Na2In3SnPb2 (space group Pmmm)
functional: PBEsol
remark: doubtful: it includes the strain energy of another functional's geometry
energy of mixing from Na2In3Pb3 and Na2In3Sn3 in the Pmmm structure: 2.310 meV/atom

gallium(II) sulfide (GaS), Ga_S⁰ in a sheet, cell size N_atoms = 36
functional: r2SCAN+rVV10
remark: doubtful
net spin moment of the cell: 1 μB

Ga3AsSb2(11-20) surface (space group P3m1), 6.3 Å thick layer
functional: PBEsol
remark: doubtful
density of states within about 0.2 eV of the Fermi level: 0.068 states/eV per atom

BaLi2GeS4 (space group I-42m)
functional: r2SCAN+D3(BJ)
calculated smallest direct gap: 2.580 eV
experimental value: band gap = 3.66 eV (tetragonal)

zirconium oxide (ZrO2), thin film exposing the (100) face, thickness ≈ 8 Å, S substituted for the outermost O
functional: HSE06@PBE
electron affinity: 4.65 eV

rock-salt yttrium antimonide, Sn_Sb, 12.5% Sn substitution
functional: PBEsol
lattice constant a: 6.119 Å
mean distance from the doped site to its 6 nearest neighbours: 3.062 Å
change in volume per atom: 0.054 %

NiCuSb2 (space group P-3m1), Al_Ni, 25% Al substitution
functional: r²SCAN
lattice constant a: 4.134 Å
lattice constant c: 5.134 Å
mean distance from the doped site to its 8 nearest neighbours: 2.724 Å
change in volume per atom: 4.152 %

HfTi3O8 (space group C222)
functional: MACE-MPA-0 (machine-learned potential)
volume: 12.4 Å³/atom

Pb2SSe (space group P4/mmm), (110) surface, 11.9 Å film
functional: HSE03
ionization potential: 4.47 eV

TlAlPAs(11-20) surface (space group P3m1), 10.3 Å thick layer
functional: PET-OMat-S+D3(BJ) (machine-learned potential)
surface energy: 0.54 J/m2

GaAlB2N4(010) surface (space group Cm), 7.1 Å thick layer
functional: SCAN
ionization potential: 5.49 eV

Zr3TaSe8 (space group P2/m)
functional: optB88-vdW
calculated band gap: 0.00 eV